Calculated properties

C3H19NNa2O12P2 in P-1 | r2SCAN+rVV10 | dE_g/dP 137 meV/GPa | computed band gap volume deformation potential -4.97 eV | computed slope of the minimum direct gap vs. ln(V/V0) -5.05 eV | bulk modulus 36.3 GPa
lithium ammonium monofluorophosphate (NH4LiPO3F) in P2_1/c | r2SCAN+rVV10 | dE_g/dP 129 meV/GPa | computed band gap volume deformation potential -5.90 eV | computed slope of the minimum direct gap vs. ln(V/V0) -5.90 eV | bulk modulus 45.7 GPa
C7H13FeNO9 in P-1 | r2SCAN+U+rVV10 | dE_g/dP -50.3 meV/GPa | computed band gap volume deformation potential 1.10 eV | computed slope of the minimum direct gap vs. ln(V/V0) 0.71 eV | logarithmic volume derivative of the magnetic moment -0.04 | bulk modulus 21.9 GPa
TiAs2O7 in P21/c | r2SCAN meta-GGA | dE_g/dP 9.9 meV/GPa | computed band gap volume deformation potential -0.31 eV | computed slope of the minimum direct gap vs. ln(V/V0) -0.61 eV | bulk modulus 31.3 GPa